Computed values

- Li3Ga [Fm-3m]: DFT (PBEsol) elastic constant C44 32.89 GPa, Poisson's ratio (Hill average) 0.240
- CHfNZr [P3m1]: PET-OMAD-S (machine-learned potential) elastic constant C44 19.96 GPa, Poisson's ratio (Hill average) 0.344